Simulation summary

GGA-PBEsol run on MoW (C2/m, monoclinic) finished: volume per atom = 16 Å^3/atom
DFT-LDA run on ZrPtSi2 (Pmn21) finished: volume per atom = 15 Å^3/atom